F substituting for N (site 6 of 6) in Hf4Zr3CN6 (Cm) (1 in 18) was studied in HSEsol, where its N(E) within ~0.4 eV of EF equals 0.259 states/eV per atom.
Zr2Fe2Cu (No. 15) was studied in OFR2, where its N(E) within ~0.4 eV of EF equals 1.098 states/eV per atom.
Within HSE06, neutral Va_O (site 2 of 3) in a sheet of CuGeO3 (copper germanate) (30-atom cell) (remark: not the ground state; doubtful) is found to have a calculated widest DOS gap near the Fermi level EF of 1.847 eV.
HfSnS4 (No. 156) was studied in HSE06+D3(BJ), where its calculated widest DOS gap near the Fermi level EF equals 1.795 eV and its calculated HOMO-LUMO gap equals 1.795 eV.